{"formula": "ZrNa2Ge2SO6", "sg": "P-1", "case": "intermediate pair configuration", "xc": "MACE-MPA-0 (machine-learned potential)", "pairwise interaction energy ΔE_int (positive = repulsive) [eV]": -0.310}